Crystal  Space group  Functional  Result  measured
monoclinic MoSm2O6  C2/c, no. 15  r²SCANh  density ρ 6.76 g/cm3; energy relative to the most stable decomposition products -61 meV/atom  -
triclinic Ru2Ni2Ac2PbSrO12  P-1, no. 2  r²SCAN  density ρ 8.41 g/cm3; energy relative to the most stable decomposition products -18 meV/atom; cohesive energy 5.48 eV/atom  -
tetragonal Be3ZnO4  I-42m, no. 121  r²SCAN  density ρ 4.10 g/cm3; energy relative to the most stable decomposition products 83 meV/atom; cohesive energy 5.59 eV/atom  -
orthorhombic Nb2Sr2O5  Cmcm, no. 63  r²SCAN  density ρ 5.74 g/cm3; energy relative to the most stable decomposition products 53 meV/atom; cohesive energy 6.27 eV/atom; electronic density of states at the Fermi level N(E_F) 0.26 per eV per atom  -
tetragonal Mn2B  -  r²SCAN  density ρ 7.30 g/cm3; cohesive energy 4.49 eV/atom; electronic density of states at the Fermi level N(E_F) 0.303 per eV per atom  density 7.18 g/cm³ (tetragonal, theoretical density)
trigonal SnBiYO6  P321, no. 150  r²SCAN+rVV10  density ρ 7.18 g/cm3; energy relative to the most stable decomposition products 97 meV/atom; cohesive energy 5.14 eV/atom  -
Mn2Ni3Ga  C2/m  r²SCAN  density ρ 8.11 g/cm3; energy relative to the most stable decomposition products 15 meV/atom; cohesive energy 4.22 eV/atom; electronic density of states at the Fermi level N(E_F) 0.37 per eV per atom  -
tetragonal VTb3  P4/mmm, no. 123  r²SCAN  density ρ 7.91 g/cm3; energy relative to the most stable decomposition products 208 meV/atom; electronic density of states at the Fermi level N(E_F) 0.84 per eV per atom  -
orthorhombic TiSrBaF6  Pbcn, no. 60  r²SCAN+U  density ρ 4.31 g/cm3; energy relative to the most stable decomposition products 70 meV/atom  -
rhombohedral TiNi2BiO6  R-3, no. 148  r²SCAN+U+rVV10  density ρ 6.70 g/cm3; energy relative to the most stable decomposition products 80 meV/atom  -
orthorhombic AlMgSr2N3  P2_12_12_1, no. 19  r²SCAN  density ρ 4.28 g/cm3; energy relative to the most stable decomposition products 24 meV/atom; cohesive energy 4.39 eV/atom  -
trigonal GaRu3Fe2  P-3m1, no. 164  r²SCAN  density ρ 10.20 g/cm3; energy relative to the most stable decomposition products 12 meV/atom; cohesive energy 5.31 eV/atom; electronic density of states at the Fermi level N(E_F) 0.75 per eV per atom  -
GeSe3  P21/c  r²SCAN+rVV10  density ρ 4.12 g/cm3; energy relative to the most stable decomposition products 53 meV/atom; cohesive energy 3.21 eV/atom  GeSe3 (amorphous): density 4.355 g/cm³ (293 K)
triclinic Nb6C  P-1, no. 2  r²SCAN  density ρ 8.24 g/cm3; energy relative to the most stable decomposition products 34 meV/atom; cohesive energy 6.82 eV/atom; electronic density of states at the Fermi level N(E_F) 0.92 per eV per atom  -
monoclinic Ga2SrBaSe5  P2_1/c, no. 14  r²SCAN  density ρ 4.90 g/cm3; energy relative to the most stable decomposition products 42 meV/atom; cohesive energy 3.95 eV/atom  -
ZnTe  Im-3  r²SCAN+rVV10  density ρ 2.08 g/cm3; energy relative to the most stable decomposition products 564 meV/atom; cohesive energy 2.06 eV/atom  ZnTe (F-43m): cohesive energy 2.28 eV per atom (printed per chemical bond, four bonds per atom pair); ZnTe (zincblende, F-43m): density 5.636 g/cm³